DFT results

- tetragonal MoWO6 in P4mm, #99, Nb dopant on a Mo site (NbMo), 1 in 4: LAK (remark: doubtful: it includes the strain energy of another functional's geometry) energy of substitution -0.22 eV
- AlSb in F-43m, (110) surface, 10.9 Å film: PBEsol electron affinity (EA) 4.42 eV; vs lab value: electron affinity = 3.65 eV (single crystal, (110) face, photoelectric threshold minus gap)
- Al6P2AsSb3 in Pmm2, neutral P vacancy (site 2 of 2), 48-atom cell: optB88-vdW computed electronic gap between occupied and empty levels 0.000 eV
- monoclinic Sr2TiSnO6 in C2/m, #12, neutral Sr vacancy defect (VSr), 30-atom cell, from the pure elements: MACE-MPA-0 (machine-learned potential) formation enthalpy 8.26 eV
- TiOBr in Pmmn, sheet, 2 layers: rev-vdW-DF2 ⟨d_NN⟩ 2.215 Å, vertical distance between the top and bottom atoms 13.12 Å, average interlayer spacing 7.965 Å
- monoclinic Ni2GeSi (100) in P2_1, #4, 4.6 Å film: r²SCAN D(E) averaged from about 0.2 eV below to about 0.2 eV above E_F 0.375 states/eV per atom
- trigonal CoAgCu2Al6 in P3m1, #156, neutral Co-on-Cu antisite (CoCu) (next to 8 Al and 3 Co), 30-atom cell: TPSS D(E) averaged from about 0.4 eV below to about 0.4 eV above E_F 0.244 states/eV per atom
- monoclinic ZrTiO4 (001) in C2/m, #12, 6.5 Å film: PBEsol ⟨d_NN⟩ 1.883 Å, film thickness measured between the outermost atomic centers 6.358 Å, minimum interatomic distance 1.615 Å
- hexagonal TaNbC2 (11-20) in P-6m2, #187, 3.7 Å film: r²SCAN E_surf 2.29 J m⁻²
- monoclinic In2Ga3PAs4 in Cm, #8, neutral As vacancy defect (VAs) (site 4 of 4), 30-atom cell: PBEsol average outward relaxation of the first-neighbor shell around the defect -0.228 Å, largest displacement magnitude among host-lattice atoms 0.648 Å
- chalcopyrite AgGaSe2 (110), 6.3 Å film: LDA electron affinity (EA) 4.61 eV
- CuNi3Sn2, slab cut parallel to the (001) plane, about 13 Å thick ({001} on the underlying tetragonal axes), with In for the outermost Sn: revPBE D(E) averaged from about 0.2 eV below to about 0.2 eV above E_F 0.684 states/eV per atom